| compound | symmetry | system | method | result |
|---|---|---|---|---|
| Zr2CuAs2 | P63/mmc | - | PET-OMat-S (machine-learned potential) | G_VRH 51.16 GPa; Young's modulus (Voigt–Reuss–Hill average) 134.4 GPa; second-order elastic constant C11 191.2 GPa; second-order elastic constant C12 102.1 GPa; second-order elastic constant C13 91.93 GPa; second-order elastic constant C33 141.5 GPa |
| Nb4Mo2Si3Ge | Cm | - | PET-OMat-S (machine-learned potential) | G_VRH 103.8 GPa; Young's modulus (Voigt–Reuss–Hill average) 264.3 GPa; largest normal-mode wavenumber at the simulation cell's Brillouin-zone center 451.6 cm-1; configurational energy (Amm2 ordering taken as zero) 1.556 meV/atom; isotropic Poisson ratio (VRH) 0.273; aggregate compressional wave velocity VP 6.623 km/s |
| Rh4NiAl5 | P4/mmm | - | PET-OMat-S (machine-learned potential) | G_VRH 84.89 GPa; Young's modulus (Voigt–Reuss–Hill average) 220.5 GPa; second-order elastic constant C11 266.5 GPa; second-order elastic constant C12 132.2 GPa; second-order elastic constant C13 148.1 GPa; second-order elastic constant C33 252.4 GPa |
| MgSnPBi | I212121 | - | PET-OMat-S (machine-learned potential) | G_VRH 16.89 GPa; Young's modulus (Voigt–Reuss–Hill average) 44.07 GPa; isotropic Poisson ratio (VRH) 0.304; aggregate compressional wave velocity VP 3.436 km/s; transverse elastic wave velocity in the polycrystal 1.822 km/s; Debye temperature derived from elastic moduli 192.5 K |
| lithium aluminum disulfide | R3m | - | PET-MAD-S 1.6 (machine-learned potential) | G_VRH 21.12 GPa; Young's modulus (Voigt–Reuss–Hill average) 57.15 GPa; second-order elastic constant C11 144.5 GPa; second-order elastic constant C12 49.37 GPa; second-order elastic constant C13 17.78 GPa; second-order elastic constant C33 130.0 GPa |
| Cd2YPt | Cmcm | - | PET-OMat-S (machine-learned potential) | G_VRH 26.85 GPa; Young's modulus (Voigt–Reuss–Hill average) 72.52 GPa; isotropic Poisson ratio (VRH) 0.350; aggregate compressional wave velocity VP 3.508 km/s; transverse elastic wave velocity in the polycrystal 1.684 km/s; Debye temperature derived from elastic moduli 200.2 K |
| Ba2CdO3 | I4/mmm | cell parameters taken from Sr2CdO3 | vdW-DF-C09 | G_VRH 28.70 GPa; Young's modulus (Voigt–Reuss–Hill average) 81.29 GPa; second-order elastic constant C11 204.6 GPa; second-order elastic constant C12 159.7 GPa; second-order elastic constant C13 102.0 GPa |
| V2CrRu9 | P4/mmm | - | MACE-MPA-0 (machine-learned potential) | G_VRH 122.3 GPa; Young's modulus (Voigt–Reuss–Hill average) 317.7 GPa; second-order elastic constant C11 375.5 GPa; second-order elastic constant C12 206.8 GPa; second-order elastic constant C13 208.2 GPa; second-order elastic constant C33 370.0 GPa |
| Fe4CoPd2Ni | I4/mmm | - | SevenNet-l3i5 (machine-learned potential) | G_VRH 42.43 GPa; Young's modulus (Voigt–Reuss–Hill average) 116.7 GPa; second-order elastic constant C11 237.2 GPa; second-order elastic constant C12 86.74 GPa; second-order elastic constant C13 124.3 GPa; second-order elastic constant C33 260.6 GPa |
| Hg4S2SeTe | I-42m | - | PET-MAD-S 1.6 (machine-learned potential) | G_VRH 13.16 GPa; Young's modulus (Voigt–Reuss–Hill average) 36.19 GPa; second-order elastic constant C11 57.57 GPa; second-order elastic constant C12 43.70 GPa; second-order elastic constant C13 43.49 GPa; second-order elastic constant C33 56.85 GPa |
| V4GaPb | P4/mmm | - | PET-MAD-S 1.6 (machine-learned potential) | G_VRH 63.84 GPa; Young's modulus (Voigt–Reuss–Hill average) 165.9 GPa; second-order elastic constant C11 197.3 GPa; second-order elastic constant C12 131.7 GPa; second-order elastic constant C13 98.95 GPa; second-order elastic constant C33 192.2 GPa |
| CuHgTlTe3 | Cm | cell parameters taken from CuHgInTe3 | PBEsol | G_VRH 15.56 GPa; Young's modulus (Voigt–Reuss–Hill average) 42.26 GPa; isotropic Poisson ratio (VRH) 0.358; aggregate compressional wave velocity VP 3.048 km/s; transverse elastic wave velocity in the polycrystal 1.434 km/s; Debye temperature derived from elastic moduli 152.7 K |